Calculated properties

## hydroxylated monoclinic HfO2(-111) surface (2.3 terminal OH/nm², 2.3 bridging OH/nm²), Cl atom (in ClF, which has no bond to the surface; bonded to F) of reacted ClF3 (split into ClF2 (on Hf) and F (on Hf)), surface concentration Γ = 0.76 nm⁻²
r²SCAN on r²SCAN+rVV10 geometries results
remark: other products may be lower
ground-state partial charge on Cl from Bader analysis: 0.37 e

## Mo(110), with half a layer of O in threefold hollows (2×1), Cl atom (bonded to 3 Mo of the surface) of adsorbed atomic Cl, coverage 0.89 per nm²
r²SCAN on r²SCAN+rVV10 geometries results
ground-state partial charge on Cl from Bader analysis: -0.54 e
net Bader charge of the core-ionized chlorine atom, core-hole charge included: -0.03 e
Bader electron gain ΔN of the adsorbate in response to core ionization (overestimates the transferred charge): 0.49

## uncovered (0001) face of ruthenium, Cl atom (bonded to W, and to 2 Ru of the surface; one of 2 alike) of intact adsorbed WCl5, surface concentration Γ = 0.99 nm⁻²
r²SCAN on r²SCAN+rVV10 geometries results
remark: at best metastable, as a reacted form is lower
ground-state partial charge on Cl from Bader analysis: -0.50 e
net Bader charge of the core-ionized chlorine atom, core-hole charge included: -0.04 e
Bader electron gain ΔN of the adsorbate in response to core ionization (overestimates the transferred charge): 0.68

## uncovered (0001) face of cobalt, Cl atom (bonded to 3 Co of the surface) of reacted AlMe2Cl (split into CH3Al (on Co), CH3 (on Co) and Cl (on Co)), surface concentration Γ = 1.19 nm⁻²
r²SCAN on r²SCAN+rVV10 geometries results
remark: other products may be lower
ground-state partial charge on Cl from Bader analysis: -0.57 e
net Bader charge of the core-ionized chlorine atom, core-hole charge included: -0.06 e
Bader electron gain ΔN of the adsorbate in response to core ionization (overestimates the transferred charge): 0.57

## low-cristobalite SiO2 (101) facet terminated by single silanols at 4.9/nm², Cl atom (bonded to Hf; accepting an H bond from O; Cl-Hf 2.37 Å; one of 2 alike) of intact adsorbed HfCl4, surface concentration Γ = 0.61 nm⁻²
r²SCAN on r²SCAN+rVV10 geometries results
ground-state partial charge on Cl from Bader analysis: -0.63 e
net Bader charge of the core-ionized chlorine atom, core-hole charge included: 0.08 e
Bader electron gain ΔN of the adsorbate in response to core ionization (overestimates the transferred charge): 0.11

## bare C54-TiSi2(001), Cl atom (bonded to Si, and to Ti of the surface; Cl-Si 2.17 Å, Cl-surface Ti 2.64 Å) of intact adsorbed Si2Cl6, coverage 0.64 per nm²
r²SCAN on r²SCAN+rVV10 geometries results
remark: the thin slab distorts; the surface is metastable, as it has a lower form; partly dissociated, with a bond stretched by over 18%; at best metastable, as a reacted form is lower; a bond of the surface opens
ground-state partial charge on Cl from Bader analysis: -0.76 e
net Bader charge of the core-ionized chlorine atom, core-hole charge included: -0.14 e
Bader electron gain ΔN of the adsorbate in response to core ionization (overestimates the transferred charge): 0.63

## uncovered (111) face of copper, Cl atom (in Cl2OP; bonded to P, and to Cu of the surface) of reacted POCl3 (split into Cl2OP (on Cu) and Cl (on Cu)), surface concentration Γ = 1.14 nm⁻²
r²SCAN on r²SCAN+rVV10 geometries results
remark: other products may be lower
ground-state partial charge on Cl from Bader analysis: -0.51 e
net Bader charge of the core-ionized chlorine atom, core-hole charge included: 0.02 e
Bader electron gain ΔN of the adsorbate in response to core ionization (overestimates the transferred charge): 0.60

## Pd (space group #225), bound vacancy–chlorine pair, chlorine with 12 Pd in its first coordination shell
r2SCAN meta-GGA results
remark: run without spin, though r2SCAN would give the crystal moments
Bader charge on Cl: -0.37 e
V_Bader(Cl): 15.4 Å3

## Ir(111)-(2×2) with 0.25 ML of O in fcc sites, Cl atom (in AlCl2; bonded to Al) of reacted AlMeCl2 (split into AlCl2 (on Ir and O) and CH3 (on O)), surface concentration Γ = 0.98 nm⁻²
r²SCAN on r²SCAN+rVV10 geometries results
remark: other products may be lower
ground-state partial charge on Cl from Bader analysis: -0.80 e
net Bader charge of the core-ionized chlorine atom, core-hole charge included: -0.01 e
Bader electron gain ΔN of the adsorbate in response to core ionization (overestimates the transferred charge): 0.43

## Si(100)-(2×1) with every dimer capped by one NH2 and one H, the NH2 groups aligned on one side of the row, Cl atom (in Cl3Hf; bonded to Hf; one of 3 alike) of the adsorbed product of the step N-H* + HfCl4 → N-HfCl3* + HCl, surface concentration Γ = 0.85 nm⁻²
r²SCAN on r²SCAN+rVV10 geometries results
remark: the product may have lower forms
ground-state partial charge on Cl from Bader analysis: -0.69 e
net Bader charge of the core-ionized chlorine atom, core-hole charge included: 0.02 e
Bader electron gain ΔN of the adsorbate in response to core ionization (overestimates the transferred charge): 0.18
CLS_max − CLS_min for Cl 2p3/2 over like atoms (initial state): 0.37 eV

## clean (110)-oriented RuAl surface, Cl atom (bonded to Si) of intact adsorbed SiHCl3, surface concentration Γ = 1.00 nm⁻²
r²SCAN on r²SCAN+rVV10 geometries results
remark: at best metastable, as a reacted form is lower; the hole is probably overscreened in this small cell; a charge-transfer final state, so the main line may lie higher
net Bader charge of the core-ionized chlorine atom, core-hole charge included: -0.10 e
Bader electron gain ΔN of the adsorbate in response to core ionization (overestimates the transferred charge): 0.67

## amorphous Al2O3 with 7.2 F per nm², Cl atom (in Cl3Hf; bonded to Hf; Cl-Hf 2.33 Å) of reacted HfCl4 (split into Cl3Hf (on F and O) and Cl (on Al)), coverage 0.90 per nm²
r²SCAN on r²SCAN+rVV10 geometries results
remark: one small patch, and a learned potential made the glass; the surface is metastable, as it has a lower form; other products may be lower
ground-state partial charge on Cl from Bader analysis: -0.60 e
net Bader charge of the core-ionized chlorine atom, core-hole charge included: 0.08 e
Bader electron gain ΔN of the adsorbate in response to core ionization (overestimates the transferred charge): 0.14